r²SCAN predicts that K2TeI4 (P4/mmm) has a magnetic moment of 0.00 μB per atom.
r²SCAN+rVV10 predicts that InO3H3 (Cc, #9) has a magnetic moment of 0.00 μB per atom.
r²SCAN predicts that Fe2Na2O5 (P4/nmm, #129) has a magnetic moment of 0.00 μB per atom.
r²SCAN gives PdNaF5 (C2/c, #15) a magnetic moment of 0.00 μB per atom.